First-principles data

We ran r²SCAN + T-matrix and Boltzmann transport on the point defect Ca_C in diamond (carbon) (q = -2, defect density 1×10²⁰ cm⁻³, without phonon-carrier scattering) (remark: this method missed its lab check on dopants that give free carriers) and found that its kL (T = 200 K) is 602 W m-1 K-1, its kL (T = 400 K) is 429 W m-1 K-1 and its kL (T = 600 K) is 383 W m-1 K-1. We ran r²SCAN + T-matrix and Boltzmann transport on the point defect Ta_Ga in GaAs (gallium(III) arsenide) (neutral defect with 2 unpaired electrons, concentration 1 × 10²⁰ cm⁻³) (remark: this method missed its lab check; leaves out scattering by the defect's spin or reorientation) and found that its kL (T = 200 K) is 36.2 W m-1 K-1, its kL (T = 400 K) is 20.4 W m-1 K-1 and its kL (T = 600 K) is 14.2 W m-1 K-1. When the point defect Ca_Si in 4H-carborundum (4H structure, k site of the Si sublattice, defect charge -2, 1e20 defects per cm³, phonon-carrier scattering excluded, isotropic average) is calculated with PBEsol (partly with r²SCAN force constants) + T-matrix and Boltzmann transport (remark: the same calculation in r2SCAN missed its lab check on dopants that give free carriers; the defect's scattering is probably a little low; from a small supercell, whose images affect the defect strongly), the kL (T = 200 K) is 282 W m-1 K-1, the kL (T = 400 K) is 127 W m-1 K-1 and the kL (T = 600 K) is 86.9 W m-1 K-1. We ran PBEsol (partly with r²SCAN force constants) + T-matrix and Boltzmann transport on the point defect Li_Ga in beta-gallia (orientational average, q = -2 defects at 1x10^20 cm^-3 on fourfold (tetrahedral) Ga sites, ignoring scattering from mobile carriers) (remark: the same calculation in r2SCAN missed its lab check on dopants that give free carriers; the defect's scattering is probably a little low; the change in the bonds probably reaches beyond the atoms calculated) and found that its kL (T = 200 K) is 23.4 W m-1 K-1, its kL (T = 400 K) is 11.1 W m-1 K-1 and its kL (T = 600 K) is 7.40 W m-1 K-1.